DFT results

Mg2ZnCdS3Se [P4/mmm, #123] was studied in AM05 (remark: doubtful: the cell and its end members may not have kept one structure), where its energy of mixing from Mg2Cd2S3Se and Mg2Zn2S3Se in the P4/mmm structure equals 20.55 meV/atom.